Q: What does HSE06 give for a Si dangling bond (backed by three O) with added O near the interface of SiO2 on Si0.5Ge0.5(001) strained to Si (within non-crystalline SiO2, 3.2 Å from interface no. 2) (remark: one site in one model; the site was built around H, so may be tight; a lower structure may be missing; the passivant also bonds to other atoms; not checked against measurements)?
A: The detachment energy of oxygen as a free atom, with the charge state staying at -1 is 7.99 eV, the energy released on binding a free O atom when EF lies at the top of the Si0.5Ge0.5 valence band is 7.03 eV, the E_bind(O) (isolated-atom reference, exothermic positive, EF at midgap of Si0.5Ge0.5) is 7.40 eV and the BE w.r.t. free O atom (positive = bound, EF at Si0.5Ge0.5 CB edge) is 7.77 eV.

Task: estimate the HISS result for an ordinary Ge–Ge bond carrying an added O atom near the GeO2/Ge(001) interface, with the GeO2 nitrided (in the germanium, 1.1 Å away from interface 2) (remark: one site in one model; the defect moves or rebonds away from this site; not checked against measurements).
Answer: detachment energy of oxygen as a free atom, with the charge state staying at 0 4.82 eV, energy required to remove O as a free atom with EF at the top of the Ge valence band 4.82 eV, BE relative to gas-phase atomic O (EF = (EC + EV)/2 of Ge, positive = favorable binding) 4.82 eV and O binding energy with respect to the isolated atom, Fermi energy at the conduction-band edge of Ge (positive if binding is favourable) 4.82 eV

Q: What does HISS give for a V_N–O pair near the Si3N4/GaN heterointerface on the polar faces (depth 3.9 Å in the GaN, Ga-polar (0001) face against Si3N4, interface 1) (remark: one site in one model; not checked against measurements)?
A: The detachment energy of oxygen as a free atom, with the charge state staying at +1 is 8.09 eV, the energy released on binding a free O atom when EF lies at the top of the GaN valence band is 6.35 eV, the E_bind(O) (isolated-atom reference, exothermic positive, EF at midgap of GaN) is 8.09 eV and the BE w.r.t. free O atom (positive = bound, EF at GaN CB edge) is 6.95 eV.

Q: What does r²SCAN give for a Si dangling bond (backed by two Si and one O) with added O near the interface of HfO2/SiO2 on Si(001) (0.6 Å deep in Si, interface 1, top SiO2/Si(001) interface) (remark: one site in one model; the site was built around H, so may be tight; a lower structure may be missing; the passivant also bonds to other atoms; not checked against measurements)?
A: The detachment energy of oxygen as a free atom, with the charge state staying at -1 is 6.97 eV and the O binding energy with respect to the isolated atom, Fermi energy at the conduction-band edge of Si (positive if binding is favourable) is 6.66 eV.